When one Sb atom on a free-standing InSe monolayer missing one Se atom from its upper face (adsorbed from above, 63-atom sheet supercell) is calculated with r²SCAN+rVV10, the HOMO energy referenced to vacuum at the atom-bearing face is -6.02 eV and the lowest unoccupied eigenvalue aligned to the electrostatic vacuum potential on the atom's side is -5.42 eV.
We ran r²SCAN+rVV10 on one Cd atom on free-standing monolayer 1H-WSe2 with two Se vacancies, one in each face and as close as they can be (where it lands, in a periodic sheet of 79 atoms) and found that its HOMO energy referenced to vacuum at the atom-bearing face is -5.33 eV and its lowest unoccupied eigenvalue aligned to the electrostatic vacuum potential on the atom's side is -4.18 eV.
We ran r²SCAN+rVV10 on one Li atom on a substrate-free 1T-PtS₂ single layer with an isolated S vacancy in the upper atomic plane of S (adsorbed from above, 47-atom sheet supercell) and found that its HOMO energy referenced to vacuum at the atom-bearing face is -5.18 eV and its lowest unoccupied eigenvalue aligned to the electrostatic vacuum potential on the atom's side is -4.69 eV.
When lone V atom on a substrate-free pristine 1H-MoTe₂ single layer (as adsorbed, periodic sheet model with 63 atoms) is calculated with r²SCAN+rVV10, the HOMO energy referenced to vacuum at the atom-bearing face is -4.05 eV and the lowest unoccupied eigenvalue aligned to the electrostatic vacuum potential on the atom's side is -3.62 eV.
We ran r²SCAN+rVV10 on single Sr atom on free-standing monolayer 1H-MoS₂ with a single Mo vacancy (as adsorbed, periodic sheet model with 80 atoms) and found that its HOMO energy referenced to vacuum at the atom-bearing face is -4.54 eV and its lowest unoccupied eigenvalue aligned to the electrostatic vacuum potential on the atom's side is -4.16 eV.
We ran HSE06+rVV10 on r²SCAN+rVV10 geometries on one Cu adatom on free-standing monolayer 1H-MoS₂ with three vacant S columns around one ring (as adsorbed, periodic sheet model with 75 atoms) and found that its HOMO energy referenced to vacuum at the atom-bearing face is -5.89 eV and its lowest unoccupied eigenvalue aligned to the electrostatic vacuum potential on the atom's side is -5.10 eV.
We ran r²SCAN+rVV10 on one zinc atom on an unsupported 1H-WS₂ monolayer with two neighbouring columns of sulfur removed (as adsorbed, periodic sheet model with 77 atoms) and found that its HOMO energy referenced to vacuum at the atom-bearing face is -5.53 eV and its lowest unoccupied eigenvalue aligned to the electrostatic vacuum potential on the atom's side is -4.76 eV.
We ran HSE06+rVV10 on r²SCAN+rVV10 geometries on one Cr atom on free-standing monolayer h-BN with a divacancy (where it lands, in a periodic sheet of 70 atoms) and found that its HOMO energy referenced to vacuum at the atom-bearing face is -5.00 eV and its lowest unoccupied eigenvalue aligned to the electrostatic vacuum potential on the atom's side is -2.48 eV.
When W adatom on free-standing O-doped 1H-MoS₂ monolayer (one upper-face S replaced by O) (adsorbed from above, 81-atom sheet supercell) is calculated with HSE06+rVV10 on r²SCAN+rVV10 geometries, the HOMO energy referenced to vacuum at the atom-bearing face is -5.26 eV and the lowest unoccupied eigenvalue aligned to the electrostatic vacuum potential on the atom's side is -4.24 eV.
We ran r²SCAN+rVV10 on one Sc atom on a free-standing GaS monolayer missing one S atom from its upper face (adsorbed from above, 63-atom sheet supercell) and found that its HOMO energy referenced to vacuum at the atom-bearing face is -4.77 eV and its lowest unoccupied eigenvalue aligned to the electrostatic vacuum potential on the atom's side is -3.84 eV.
When one Cs atom on unsupported monolayer h-BN with a four-atom pore (one N and its three neighbours missing) (as adsorbed, periodic sheet model with 68 atoms) is calculated with HSE06+rVV10 on r²SCAN+rVV10 geometries, the HOMO energy referenced to vacuum at the atom-bearing face is -5.49 eV and the lowest unoccupied eigenvalue aligned to the electrostatic vacuum potential on the atom's side is -4.30 eV.
When one Ti atom on a substrate-free 1T-HfS₂ single layer with an isolated S vacancy in the upper atomic plane of S (adsorbed from above, 47-atom sheet supercell) is calculated with HSE06+rVV10 on r²SCAN+rVV10 geometries, the HOMO energy referenced to vacuum at the atom-bearing face is -4.79 eV and the lowest unoccupied eigenvalue aligned to the electrostatic vacuum potential on the atom's side is -4.43 eV.
When one Zn atom on a substrate-free 1T-ZrS₂ single layer with an isolated S vacancy in the upper atomic plane of S (adsorbed from above, 47-atom sheet supercell) is calculated with r²SCAN+rVV10 (remark: the spin state depends on the k-mesh), the HOMO energy referenced to vacuum at the atom-bearing face is -5.08 eV and the lowest unoccupied eigenvalue aligned to the electrostatic vacuum potential on the atom's side is -4.99 eV.
We ran HSE06+rVV10 on r²SCAN+rVV10 geometries on lone Mo atom on a substrate-free pristine 1H-WSe₂ single layer (as adsorbed, periodic sheet model with 81 atoms) and found that its HOMO energy referenced to vacuum at the atom-bearing face is -4.23 eV and its lowest unoccupied eigenvalue aligned to the electrostatic vacuum potential on the atom's side is -3.51 eV.
When single Na atom on freestanding 1H-WS₂ monolayer with one S vacancy in the top S layer (adsorbed from above, 80-atom sheet supercell) is calculated with r²SCAN+rVV10, the HOMO energy referenced to vacuum at the atom-bearing face is -4.48 eV and the lowest unoccupied eigenvalue aligned to the electrostatic vacuum potential on the atom's side is -3.90 eV.
When one Rh atom on a substrate-free 1T-HfS₂ single layer with an isolated S vacancy in the upper atomic plane of S (adsorbed from above, 47-atom sheet supercell) is calculated with r²SCAN+rVV10, the HOMO energy referenced to vacuum at the atom-bearing face is -6.59 eV and the lowest unoccupied eigenvalue aligned to the electrostatic vacuum potential on the atom's side is -6.04 eV.